Calculated properties

Within RPBE//rev-vdW-DF2, cyclo[C(C(C)(CH$_{2}$))CCHC(CH$_{2}$)CHCH]* → cyclo[C(C(C)(CH$_{2}$))CCC(CH$_{2}$)CHCH]* + H* on Ru(10$\bar{1}$5) is found to have an activation energy (E$_{a}$) relative to the adsorbed reactant state of 0.51 eV.
Within r²SCAN+rVV10//rev-vdW-DF2, the reaction RhH(CO)2* → Rh(CO)2* + H* on Rh(111) (remark: the same calculation in rev-vdW-DF2 missed its lab check; the slab's lower magnetic state isn't used) is found to have an activation energy (E$_{a}$) relative to the adsorbed reactant state of 0.20 eV.
Within optB88-vdW//rev-vdW-DF2, the reaction Si(CH3)(N(C(CH3)(NCH3))(CH3))* → SiN(C(CH3)(NCH3))(CH3)* + CH3* on Cu(111) (remark: the same calculation in rev-vdW-DF2 missed its lab check) is found to have an activation energy (E$_{a}$) relative to the adsorbed reactant state of 1.41 eV.
Within r²SCAN+rVV10//rev-vdW-DF2, RhI$_{2}$* → RhI* + I* on Al/Rh-terminated RhAl(110) (remark: the same calculation in rev-vdW-DF2 missed its lab check) is found to have an activation energy (E$_{a}$) relative to the adsorbed reactant state of 0.58 eV.
Within RPBE//rev-vdW-DF2, the reaction SiH3SiH* → SiH3* + SiH* on Si/Ti-terminated C54-TiSi2(131) (axes a < b < c) (remark: an adsorbate has partly split) is found to have an activation energy (E$_{a}$) relative to the adsorbed reactant state of 0.12 eV.
Within RPBE//rev-vdW-DF2, the reaction Ir(CH2CHCH2)* → Ir(CH2CHCH)* + H* on Ir(111) is found to have an activation energy (E$_{a}$) relative to the adsorbed reactant state of 1.18 eV.
Within optB88-vdW//rev-vdW-DF2, NH$_{3}$(ads) → NH$_{2}$(ads) + H(ads) on Ni-terminated δ-Ni$_{2}$Si(100) (axes b < a < c) (remark: the same calculation in rev-vdW-DF2 missed its lab check) is found to have an activation energy (E$_{a}$) relative to the adsorbed reactant state of 1.50 eV and a transition-state energy referenced to the vapour-phase reactant of 0.29 eV.
Within rev-vdW-DF2, Ti(NH)I$_{3}$* → TiNI$_{3}$* + H* on N/Ti-terminated TiN(100) (remark: this method missed its lab check) is found to have an activation energy (E$_{a}$) relative to the adsorbed reactant state of 1.54 eV.
bond scission in adsorbed SiI$_{2}$CH$_{2}$CHCH$_{2}$ yielding SiICH$_{2}$CHCH$_{2}$* + I* on the Ni/Si termination of NiSi(010) (Miller indices for b < a < c) was studied in RPBE//rev-vdW-DF2, where its activation energy (E$_{a}$) relative to the adsorbed reactant state equals 0.32 eV.
Within rev-vdW-DF2, the reaction Mo(cyclo[CCHCHCHCH])* → Mo* + cyclo[CCHCHCHCH]* on Mo(321) (remark: this method missed its lab check) is found to have an activation energy (E$_{a}$) relative to the adsorbed reactant state of 0.52 eV.
Within optB88-vdW//rev-vdW-DF2, the reaction acac* → CH3C(O)CHC(CH2)O* + H* on Si-terminated NiSi2(111) (acac: acetylacetonate) (remark: the same calculation in rev-vdW-DF2 missed its lab check) is found to have an activation energy (E$_{a}$) relative to the adsorbed reactant state of 0.56 eV.
CH$_{3}$NH* → CH$_{2}$NH* + H* on Al/Sc-terminated Al$_{3}$Sc(111) was studied in rev-vdW-DF2 (remark: this method missed its lab check), where its activation energy (E$_{a}$) relative to the adsorbed reactant state equals 0.92 eV.
Within optB88-vdW//rev-vdW-DF2, C$_{2}$H$_{2}$_ads → 2 CH_ads on PtSi(011) (Si-term., b < a < c) (remark: the same calculation in rev-vdW-DF2 missed its lab check; the surface itself rearranges) is found to have an activation energy (E$_{a}$) relative to the adsorbed reactant state of 2.77 eV and a transition-state energy referenced to the vapour-phase reactant of 0.52 eV.
Within rev-vdW-DF2, CH$_{3}$F* → CH$_{3}$* + F* on Al/Ir-terminated IrAl(110) (remark: this method missed its lab check) is found to have an activation energy (E$_{a}$) relative to the adsorbed reactant state of 0.95 eV and a transition-state energy referenced to the vapour-phase reactant of 0.65 eV.
Within r²SCAN+rVV10//rev-vdW-DF2, H$_{2}$O(ads) → OH(ads) + H(ads) on MoSi$_{2}$(112) (tetragonal, Si termination, O precoverage 12.1 nm⁻²) (supercell area of 1.24 nm²) (remark: the same calculation in rev-vdW-DF2 missed its lab check on clean surfaces' barriers; the surface itself rearranges; the layer has a lower arrangement that the search missed; may include a further rebuilding of the surface) is found to have an activation energy (E$_{a}$) relative to the adsorbed reactant state of 0.61 eV.
the reaction CHOH* → HCO* + H* on Co/Si-terminated CoSi(100) was studied in optB88-vdW//rev-vdW-DF2 (remark: the same calculation in rev-vdW-DF2 missed its lab check), where its activation energy (E$_{a}$) relative to the adsorbed reactant state equals 0.45 eV.
the reaction CH3CH2CH2C* → CH3CH2CHC* + H* on Sc/Si-terminated ScSi(010) (axes c < a < b) was studied in RPBE//rev-vdW-DF2 (remark: the program warned about an electronic state), where its activation energy (E$_{a}$) relative to the adsorbed reactant state equals 0.75 eV.
Within r²SCAN+rVV10//rev-vdW-DF2, AlH(CH$_{3}$)$_{2}$I_ads → Al(CH$_{3}$)$_{2}$I_ads + H_ads on aluminum-terminated Al$_{3}$Ta(110) (remark: the same calculation in rev-vdW-DF2 missed its lab check; the saddle is mainly another motion than the bond's breaking) is found to have an activation energy (E$_{a}$) relative to the adsorbed reactant state of 0.39 eV.
the dissociation of adsorbed CoH(PF$_{3}$)$_{3}$ into adsorbed CoH(PF$_{3}$)$_{2}$ and PF$_{3}$ on the Si-terminated CoSi$_{2}$(111) surface was studied in rev-vdW-DF2 (remark: this method missed its lab check), where its activation energy (E$_{a}$) relative to the adsorbed reactant state equals 0.84 eV.
Within RPBE//rev-vdW-DF2, SiClN(CH$_{3}$)$_{2}$* → SiN(CH$_{3}$)$_{2}$* + Cl* on Si/Ti-terminated Ti$_{5}$Si$_{3}$(0001) (remark: the program warned about an electronic state; its magnetic state may differ from rev-vdW-DF2's) is found to have an activation energy (E$_{a}$) relative to the adsorbed reactant state of 1.00 eV.
Within r²SCAN+rVV10//rev-vdW-DF2, Co(PF$_{3}$)$_{4}$* → Co(PF$_{3}$)$_{3}$* + PF$_{3}$* on Al/Co-terminated CoAl(110) (remark: the same calculation in rev-vdW-DF2 missed its lab check; the energy of spin polarization is rev-vdW-DF2's; the slab's lower magnetic state isn't used) is found to have an activation energy (E$_{a}$) relative to the adsorbed reactant state of 0.39 eV.
Within rev-vdW-DF2, MoO$_{2}$(HBr)(NH)_ads → MoO$_{2}$(NH)_ads + HBr_ads on Mo$_{2}$N(001) (β phase, Mo/N surface termination) (remark: this method missed its lab check; only an estimate, as no saddle converged) is found to have an activation energy (E$_{a}$) relative to the adsorbed reactant state of 0.55 eV.
Within RPBE//rev-vdW-DF2, CHCHC* dissociation to CCHC* + H* at the (0001) surface of cobalt is found to have an activation energy (E$_{a}$) relative to the adsorbed reactant state of 0.73 eV.